compound & symmetry & lab value & theory & magnetic moment per atom [μ_B/atom] \\
\hline
tetragonal Mo$_2$Si$_3$As & P4mm, #99 & - & DFT (r2SCAN) & 0.0 \\
orthorhombic Cs$_2$Se & Fdd2, #43 & - & r2SCAN+rVV10 & 0.0 \\
CaAl2P2 & R-3m & - & r2SCAN+rVV10 & 0.0 \\
GaAsCl8 & P-4 & - & r2SCAN+D4 & 0.0 \\
orthorhombic Ag$_2$BiSbS$_4$ & Imma, #74 & - & r2SCAN+D4 & 0.0 \\
orthorhombic FeF$_2$ & Pbca, #61 & FeF2 (amorphous): saturation moment per atom 1.3 μB (film, approximate; saturated at high field, below 21 K, magnetization) & r2SCAN+U & 0.0 \\
rhombohedral ZrICl & R3m, #160 & - & HSE06+D3 & 0.0 \\
tetragonal Na$_2$ZnTiSe$_4$ & I$\bar{4}$, #82 & - & r2SCAN+rVV10 & 0.0 \\
BSeBr & P21 & - & r2SCAN+D4 & 0.0 \\
LiGaGe & P63mc & - & r2SCAN+rVV10 & 0.0 \\
trigonal LiV$_2$ReO$_9$ & P$\bar{3}$m1, #164 & - & DFT (r2SCAN) & 0.0 \\
tetragonal Cd$_3$Te$_2$I$_2$ & P$\bar{4}$m2, #115 & - & r2SCAN+rVV10 & 0.0 \\
orthorhombic Ca$_3$PbS$_4$ & Pmmm, #47 & - & hybrid DFT (HSE06) & 0.0 \\
MgHfB4 & P6/mmm & - & DFT (r2SCAN) & 0.0 \\
triclinic Hg$_2$ZnTe$_2$I$_2$ & P1, #1 & - & r2SCAN+rVV10 & 0.0 \\
orthorhombic LaSiBi & Cmcm, #63 & - & r2SCAN+rVV10 & 0.0 \\